{"compound": "a-InGaO (In:Ga = 2:1)", "system": "O atom (bonded to 3 In and 1 Ga; 3.24 Å from the defect) at an O vacancy (charge 0; the missing O was bonded to 2 In and 2 Ga; nearest metals In at 1.7 Å, Ga at 1.7 Å, In at 2.1 Å, Ga at 2.9 Å and Ga at 3.6 Å)", "method": "r²SCAN", "remark": "not checked against measurements; a learned potential made the glass; includes a lasting rearrangement of the glass; with the core hole its sign may differ", "initial-state O 1s binding-energy shift (relative to its element's mean in the defect-free film) [eV]": 0.10, "initial-state O 1s binding-energy shift (relative to the same atom without the defect) [eV]": 0.16}